Simulation summary

When the reaction O-AlMe2* + H2 → O-AlHMe* + CH4 (co-reactant's ligand exchange; following O-H* + AlMe3 → O-AlMe2* + CH4; the grafted Al is bonded to one O and one OH of the surface) on SiO2(101) (α-cristobalite, 4.9 single silanols/nm²) (slab area 1.63 nm² per cell) is calculated with HSE06-D3(BJ)//r2SCAN+rVV10 (remark: r2SCAN+rVV10 missed its lab check on barriers), the ΔE‡ relative to the adsorbed reactants is 1.69 eV, the TS energy relative to isolated reactants is 1.62 eV and the reverse activation energy relative to the adsorbed products is 1.38 eV. We ran rev-vdW-DF2//r2SCAN+rVV10 on the reaction O-H* + SiH3(NiPr2) → O-SiH3* + HNiPr2 (first ligand exchange) on Si(111), with one OH on each top Si atom (1.15 nm² cell) (remark: r2SCAN+rVV10 missed its lab check on barriers) and found that its ΔE‡ relative to the adsorbed reactants is 0.28 eV, its TS energy relative to isolated reactants is -0.27 eV, its reverse activation energy relative to the adsorbed products is 0.77 eV and its overall barrier for reaction and desorption, taken as the largest uphill energy difference from any earlier to any later state is 0.32 eV. When the reaction As-Se + H2 → As-H + H-Se of one molecule with one As-Se bond in As2Se3 in non-crystalline form (reaction at the bond whose TS lies lowest of those examined) is calculated with PBE0-D3(BJ) on r2SCAN+rVV10 geometries (remark: barely checked against measurements; a learned potential made the glass; probably about 0.2 eV too low, to judge by coupled cluster on molecules), the activation energy E_a from the lowest-energy pre-reaction state at the bond is 1.00 eV. When the ligand transfer F* + SiCl2(CH3)2 → Cl* + SiFCl(CH3)2, which hands Cl to a top Ga atom (originally bonded to 6 F) on hexacoordinate site on the (01-12) face of GaF3 (2.01 nm^2 surface supercell) is calculated with ωB97M-V//r2SCAN+rVV10 (remark: r2SCAN+rVV10 missed its lab check on barriers; a barrierless path may exist; a lower path may exist; the barrier may be largely the molecule's release from another site; the saddle may be that of another motion), the reaction barrier with respect to the adsorbed reactant is 0.85 eV, the transition state energy with respect to the separated reactants is -0.22 eV, the reverse activation energy from the adsorbed products is 1.75 eV and the effective barrier including desorption, defined as the largest rise from any state to a later state is 1.25 eV. When the reaction N-H* + SiMe4 → N-SiMe3* + CH4 (first ligand exchange) on β-Si3N4(0001) surface with 6.0 NH2/nm² and 6.0 NH/nm² (slab area 1.50 nm² per cell) is calculated with HSE06-D3(BJ)//r2SCAN+rVV10 (remark: r2SCAN+rVV10 missed its lab check on barriers), the ΔE‡ relative to the adsorbed reactants is 2.33 eV, the TS energy relative to isolated reactants is 1.86 eV, the reverse activation energy relative to the adsorbed products is 3.07 eV and the overall barrier for reaction and desorption, taken as the largest uphill energy difference from any earlier to any later state is 2.33 eV. When the reaction SnCl3* + H* → SnCl2* + HCl(g) (elimination from an adsorbed fragment; the group's Cl leaves with the other site's H) at two bonded surface atoms (Ge-SnCl3 and Ge-H) on otherwise hydrogen-terminated Ge(110) surface (periodic surface cell, 1.36 nm²) is calculated with r2SCAN+rVV10 (remark: not checked against measurements; no saddle was found; the path's product lies well above the lowest), the activation energy barrier (E_a) is 2.05 eV. We ran ωB97M-V//r2SCAN+rVV10 on the etch step *Ga + *AsH + HF(g) + NH3(g) → *Ga-F + *AsH-H + NH3(g) (HF splitting its H-F bond over Ga and AsH, with NH3 as the proton's relay) on GaAs(100)-(2×2), ending in As dimers with one H each (1.28 nm² cell) (remark: not checked against measurements; a higher saddle may lie on the way; a lower path may exist; the saddle covers only a later part of the step) and found that its reaction barrier with respect to the adsorbed reactant is 1.11 eV and its transition state energy with respect to the separated reactants is 0.07 eV. We ran RPBE//r2SCAN+rVV10 on the etch step (*Ge)2(*SiH)Ge• + IF5(g) → (*Ge)2(*SiH)GeF + IF4(g) (the dangling bond taking F from IF5) on Si0.5Ge0.5(100)-(2×1), with one H on each dimer atom (1.22 nm² cell) (remark: r2SCAN+rVV10 missed its lab check on barriers; a barrierless path may exist; one random arrangement of the alloy; semilocal DFT tends to lower or remove radicals' barriers) and found that its reaction barrier measured from the adsorbed initial state is -0.11 eV and its TS energy relative to isolated reactants is 0.07 eV. When the ligand transfer F* + B(CH3)3 → CH3* + BF(CH3)2, which hands CH3 to a top Ga atom (originally bonded to 3 F and 2 O) on fluorinated β-Ga2O3(010) with 11.6 F/nm² (1.37 nm^2 surface supercell) is calculated with rev-vdW-DF2//r2SCAN+rVV10 (remark: r2SCAN+rVV10 missed its lab check on barriers; the surface is metastable, as it has a lower form), the reaction barrier with respect to the adsorbed reactant is 0.38 eV, the transition state energy with respect to the separated reactants is -0.02 eV, the reverse activation energy from the adsorbed products is 1.47 eV and the effective barrier including desorption, defined as the largest rise from any state to a later state is 0.83 eV. When the reaction H* + H* → H2(g) (recombinative desorption) at two neighbouring top atoms (In-H and In-H) on InN(0001) with adsorbed H (θ_H = 0.75 ML, cell area 1.30 nm²) is calculated with rev-vdW-DF2//r2SCAN+rVV10 (remark: r2SCAN+rVV10 missed its lab check on barriers), the activation energy barrier (E_a) is 1.05 eV. We ran HSE06-D3(BJ)//r2SCAN+rVV10 on the ligand transfer F* + SiCl2(CH3)2 → Cl* + SiFCl(CH3)2, which hands Cl to a top Hf atom (originally bonded to 6 F) on HfF4 surface with (-111) orientation (1.78 nm^2 surface supercell) (remark: r2SCAN+rVV10 missed its lab check on barriers) and found that its reaction barrier with respect to the adsorbed reactant is 0.54 eV, its transition state energy with respect to the separated reactants is -0.05 eV and its reverse activation energy from the adsorbed products is 0.44 eV. We ran rev-vdW-DF2//r2SCAN+rVV10 on the etch step *HfBr3 + HBr(g) → *HfBr3-Br + H (on 1 O), where Br is shared with Hf and Hf (HBr splitting its H-Br bond; once the site has reacted with 3 HBr) on bare a-HfO2 (1.19 nm^2 surface supercell) (remark: not checked against measurements; a higher saddle may lie on the way; a lower path may exist; a surface atom is also pulled from its site; one patch of a glass that a learned potential made; the saddle covers only a later part of the step; the saddle may be that of another motion) and found that its transition-state energy relative to the initial state of the path is 0.01 eV, its transition state energy with respect to the separated reactants is -0.68 eV and its overall activation barrier (maximum energy increase from any state to a subsequent one) is 0.01 eV. We ran PBE0-D3(BJ) on r2SCAN+rVV10 geometries on the reaction Si-C + H2S → Si-SH + H-C of one molecule with one Si-C bond in hydrogen-free a-SiOC containing 9 at.% carbon (Si42C10O64 cell) (reaction at the bond whose TS lies lowest of those examined) (remark: barely checked against measurements; the glass is a bond-switching model; probably about 0.2 eV too low, to judge by coupled cluster on molecules) and found that its activation energy E_a from the lowest-energy pre-reaction state at the bond is 1.98 eV. When the reaction NH3(g) + CH3* → NH2* + CH4(g) (exchange with a surface group; the molecule's H atom bonds to the surface group's C atom, and the rest of the molecule stays on the surface) at a surface Sc atom next to N on otherwise adsorbate-free GaN(10-10) surface (H on an adjacent N, 1.32 nm² surface cell) is calculated with rev-vdW-DF2//r2SCAN+rVV10 (remark: not checked against measurements), the activation energy with respect to the adsorbed reactant is 0.39 eV, the E_TS relative to separated reactants is -1.21 eV and the reverse activation energy from the adsorbed products is 1.04 eV. When the etch step *Ga + *NH2 + HBr(g) → *Ga-Br + NH3(g) (HBr turning NH2 into NH3) on GaN(0001) with every outermost Ga singly capped (NH2:NH3 = 3:1) (1.05 nm^2 surface supercell) is calculated with RPBE//r2SCAN+rVV10 (remark: not checked against measurements; a higher saddle may lie on the way; the polar slab has an unscreened field; the saddle covers only a later part of the step; the saddle may be that of another motion), the transition-state energy relative to the initial state of the path is 1.09 eV and the transition state energy with respect to the separated reactants is 0.54 eV. We ran r2SCAN+rVV10 on the reaction SiCl4 → SiCl3* + Cl* (dissociative adsorption) on bare α-Al2O3(0001) (slab area 1.37 nm² per cell) (remark: this method missed its lab check on barriers) and found that its ΔE‡ relative to the adsorbed reactants is 0.74 eV, its TS energy relative to isolated reactants is 0.03 eV, its energy barrier in the reverse direction is 1.98 eV and its overall E_a (max. rise from any state to a later state) is 0.74 eV. When the reaction O-Sn(OMe)3* + H2O → O-Sn(OH)(OMe)2* + MeOH (co-reactant's ligand exchange; following O-H* + Sn(OMe)4 → O-Sn(OMe)3* + MeOH; the grafted Sn is bonded to one O and one OH of the surface) on hydroxylated rutile SnO2(110), with 4.7 terminal OH and 4.7 bridging OH per nm² (1.29 nm² cell) is calculated with r2SCAN+rVV10 (remark: this method missed its lab check on barriers; a barrierless path may exist; a lower path may exist; sensitive to the slab's thickness; the starting surface has a lower form), the ΔE‡ relative to the adsorbed reactants is 0.36 eV, the TS energy relative to isolated reactants is -0.42 eV, the reverse activation energy relative to the adsorbed products is 0.13 eV and the overall barrier for reaction and desorption, taken as the largest uphill energy difference from any earlier to any later state is 0.85 eV. When the etch step (*N)(*O)2Si(NH2) + HF(g) + HF(g) → (*O)2SiF(NH2) + *NH + HF(g) (HF breaking the Si-N back bond, with a second HF as the proton's relay) on amorphous Si2N2O with NH2, OH and NH surface densities of 1.7, 3.4 and 3.4 nm⁻², respectively (Si center, neighbors before reaction O (1.63 Å), O (1.64 Å), N (1.71 Å) and N (1.72 Å), scission of the 1.72 Å bond, 1.18 nm² cell) is calculated with rev-vdW-DF2//r2SCAN+rVV10 (remark: r2SCAN+rVV10 missed its lab check on barriers; a higher saddle may lie on the way; its edge-sharing tetrahedra may be unusually reactive; one patch of a glass that a learned potential made; one site of one small amorphous model; the saddle covers only part of the step; the surface is metastable, as it has a lower form), the reaction barrier measured from the adsorbed initial state is 1.10 eV, the TS energy relative to isolated reactants is -0.62 eV, the activation barrier in the backward direction from an intermediate is 0.65 eV and the overall reaction barrier, taken as the greatest climb from any state to a later one on the energy profile including desorption is 1.28 eV. We ran r2SCAN+rVV10 on the reaction SiH3* → SiH2* + H* (decomposition of an adsorbed fragment; the group's H moves to a surface C atom that is two bonds from its site) at two neighbouring top atoms (C-SiH3 and bare C) on otherwise H-covered diamond(111) surface (slab area 0.88 nm² per cell) (remark: this method missed its lab check on barriers) and found that its reaction barrier is 0.50 eV and its energy barrier in the reverse direction is 0.90 eV. We ran r2SCAN+rVV10 on the reaction AsH3(g) → AsH2* + H* (dissociative adsorption; AsH2 goes to the Al rest atom and H to the Al adatom) at an adatom and the nearest rest atom (bare Al and bare Al) on Al-adatom (2 × 2) structure of the clean AlN(0001) surface (slab area 1.00 nm² per cell) (remark: this method missed its lab check on barriers; one fragment hasn't reached its own site) and found that its ΔE‡ relative to the adsorbed reactants is 0.51 eV and its TS energy relative to isolated reactants is -0.65 eV. We ran rev-vdW-DF2//r2SCAN+rVV10 on the etch step *TaO + *F → TaOF(g) (the Ta is an adatom, and takes F from the terrace) on Ta(110) with 7.3 F per nm² on its terrace (1.23 nm² cell) (remark: not checked against measurements) and found that its forward activation energy is 0.43 eV, its reverse activation energy from the adsorbed products is 0.40 eV and its effective barrier including desorption, defined as the largest rise from any state to a later state is 4.95 eV. When the reaction Si2H6(g) → SiH3* + SiH3* (dissociative adsorption; SiH3 goes to the Ge atom and SiH3 to the Sn atom) at neighbouring atoms of two dimers in one row (bare Ge and bare Sn) on Ge(001)-(2×1) with all other surface sites capped by H (periodic surface cell, 2.56 nm²) is calculated with RPBE//r2SCAN+rVV10 (remark: r2SCAN+rVV10 missed its lab check on barriers; a lower path may exist), the activation energy with respect to the adsorbed reactant is 0.75 eV, the E_TS relative to separated reactants is 0.97 eV, the reverse barrier height E_b,rev is 2.04 eV and the effective energy barrier (largest climb from any state to any later state on the path) is 0.97 eV. We ran HSE06-D3(BJ)//r2SCAN+rVV10 on the reaction O-H* + MgCp2 → O-Mg(C5H5)* + CpH (first ligand exchange) on hydroxylated bixbyite In2O3(111), with 3.4 bridging OH per nm² (1.78 nm² cell) (remark: r2SCAN+rVV10 missed its lab check on barriers; a higher saddle may lie on the way; a lower path may exist) and found that its activation energy with respect to the adsorbed reactant is 1.50 eV, its E_TS relative to separated reactants is -0.35 eV, its reverse activation energy from the adsorbed products is 1.50 eV and its energetic span of the reaction path, desorption included (largest rise from any state to a later one) is 1.50 eV.